DFT results

When an O vacancy decorated with two H atoms in amorphous InGaZnO₄ quenched at 270 K/ps (averaged across sites) is calculated with r2SCAN + transition-state theory (remark: a learned potential made the glass; not checked against measurements; in r2SCAN it would probably ionise first at some sites), the log10 of the lowest-barrier hop's rate per second (charge 0, from two H on metals to one H on metal and a hydroxyl, at 100 °C) is -1.7, the log10 of the lowest-barrier hop's rate per second (charge 0, from two H on metals to one H on metal and a hydroxyl, at 250 °C) is 2.6 and the log10 of the lowest-barrier hop's rate per second (charge 0, from two H on metals to one H on metal and a hydroxyl, at 400 °C) is 5.1.
We ran HISS on F_O in a-In₂O₃ (site: O, original coordination: 4 In (2.06, 2.13, 2.21, 2.44 Å)) (remark: a learned potential made the glass; not checked against measurements; one site in one model) and found that its Fermi level, counted upwards from the conduction band minimum, at which the ion takes two electrons and parts into a neutral O vacancy and a distant ion (charge +1) is 0.16 eV.
When a protonolysis intermediate (Ta(OH)₂I₃ + H₂O → Ta(OH)₃I₂ + HI, gas phase) (total spin 0, its only reacting bonds being the reactant-side H-O and the product-side Ta-O) is calculated with ωB97X-D3(BJ), the Ta-I distance (bond that the reaction breaks) is 4.32 Å, the Ta-I Mayer bond order (bond that the reaction breaks) is 0.05, the H-O distance (bond that the reaction breaks) is 1.06 Å, the H-O Mayer bond order (bond that the reaction breaks) is 0.70, the Ta-O distance (bond that the reaction forms) is 2.14 Å and the Ta-O Mayer bond order (bond that the reaction forms) is 0.57.
We ran optB88-vdW on rev-vdW-DF2 geometries on an ordered monolayer of the aminosilane C10H17NSi (O-H* + R-SiMe2(NMe2) → O-SiMe2R* + HNMe2, R = phenyl) on OH-saturated 4H-SiC(0001), each outermost Si carrying one OH (2.44 × 10¹⁴ molecules/cm², 1 per cell) (remark: not checked against measurements; on the hexagonally stacked one of this polytype's two terraces) and found that its reaction energy per molecule (from the uncoated surface and the gas, negative if favourable) is -0.26 eV.
When Br2 adsorbed on bare monoclinic ZrO2(-111) (coverage 0.75 per nm², intact) is calculated with r2SCAN+rVV10 (remark: not checked against measurements; at best metastable, as a reacted form is lower in r2SCAN+rVV10), the adsorption energy (negative if bound) is -0.87 eV.
When the recoil ejection of F from the surface of initially bare α-Al2O3(0001), then modified (added HF: 0.7 per nm²) (kick along the outward normal to the F atom, which has 1 F-Al bond to the surface and is outermost, 1.37 nm² cell at 0 K) is calculated with r²SCAN (remark: on a coarse k-mesh that may miss the band edges), the computed band gap of the slab (before the kick) is 5.28 eV.
When a W atom (in F5W; bonded to 5 F, and to O of the surface) of the adsorbed product of the step O-H* + WF6 → O-WF5* + HF on hydroxylated β-Ga2O3(010), with 5.8 terminal OH and 5.8 bridging OH per nm² (coverage 0.73 per nm²) is calculated with r2SCAN on r2SCAN+rVV10 geometries (remark: the product may have lower forms), the Bader charge of W (ground state) is 3.33 e.
When the SiO₂(01-11) surface (P3₁21) (α-quartz, stepped cut, 16.7 Å-thick slab, 7.31 × 9.83 Å (110°) surface cell, on one face of two, Si atom 1.15 Å deeper than the top atom) is calculated with r²SCAN (remark: the slab may have begun to change phase, so it may depend on the thickness; the clean faces are a reconstruction, which may need heat to form; may depend on the slab's thickness; the indices depend on the axes' setting, which may be turned 180° about c from the usual one), the Bader charge is 3.23 e and the shortest Si-O distance is 1.602 Å.
When one F atom on free-standing monolayer h-BN with a 21.8° tilt grain boundary of pentagons and heptagons containing B–B bonds (relaxed defect not equivalent on both faces, the upper face chosen by convention) is calculated with RPBE-D3(0) on r2SCAN+rVV10 geometries (remark: barely checked against measurements), the binding energy (at its deepest site, against the free atom, positive if bound) is 3.23 eV, the energy relative to ½ F2 (at its deepest site) is -2.25 eV and the energy relative to an adatom on the pristine sheet (at its deepest site) is -1.43 eV.
We ran LAK on r2SCAN geometries on an O atom (bonded to 2 In and 1 Ga; 4.00 Å from the defect) at an O vacancy (charge +2; the missing O was bonded to 2 In and 1 Ga; nearest metals In at 1.6 Å, Ga at 2.6 Å, In at 2.6 Å, Ga at 3.1 Å and Ga at 3.6 Å) in amorphous In-Ga-O with In:Ga = 1:2 (remark: such values missed their lab check; a learned potential made the glass; includes a lasting rearrangement of the glass) and found that its quadrupole coupling C_Q of ¹⁷O is 3.86 MHz.
We ran GGA-PBEsol on wurtzite GaN with Be on 25% of the cation sites and Zr on 25% of the cation sites (stress-free, one quasi-random Ga24Be12Zr12N48 cell, single domain) (remark: not checked against measurements) and found that its piezoelectric constant e33 is 1.69 C/m², its piezoelectric constant e31 is -0.42 C/m², its piezoelectric constant e15 is -0.16 C/m² and its piezoelectric constant e31,f of a clamped film is -1.20 C/m².
We ran PBE0-D3(BJ)//ωB97X-D3(BJ) on the abstraction IrH(PF₃)₄(g) + CH₃(g) → Ir(PF₃)₄(g) + CH₄(g) (remark: the same calculation in ωB97M-V missed its lab check on activation energies; strong spin-orbit coupling is left out) and found that its activation enthalpy at 298 K (from separated reactants, doublet path) is -10.3 kJ/mol.
When NO on clean GaN(10-10) (intact molecule, surface coverage 1.01 nm^-2) is calculated with r2SCAN+rVV10 (remark: not checked against measurements), the adsorption energy (negative if bound) is -1.06 eV.
We ran PBEsol on HSE06 geometries on Sn on Ge's site next to a vacancy of Si in zinc-blende SiGe (F-43m) (an ordered alloy, charge -1, spin 1/2, about Cs symmetry, nucleus: Si with 4 Ge at 2.40 to 2.46 Å, 4.54 Å from the atom with the most spin) (remark: sensitive to the k-mesh) and found that its net spin on the atom (in its Voronoi cell) is -0.002 electrons.
We ran RPBE on interfacial Ar in the Cu(111)/N-TiN(111) coincidence interface (N-terminated TiN) (one solute atom per 0.66 nm², with TiN strained -2.4% and -2.4% to fit a 4:3 surface-cell match at 30° rotation) (remark: the same calculation in r2SCAN missed its lab check; an idealized interface, with no sites tried inside the TiN) and found that its Rice-Wang change in the work of separation per solute atom (negative if embrittling) (solute on the Cu fracture surface) is -4.87 eV.
When F at the Σ11 (113)[1-10] symmetric tilt grain boundary in fcc Al (substituting on the most open Al site, one solute atom per 0.93 nm²) is calculated with r²SCAN (remark: this method missed its lab check; the solute relaxes over 1 Å off that site), the segregation energy from its most stable form, off the lattice sites beside an empty Al site, in bulk Al (negative if bound) is -0.28 eV.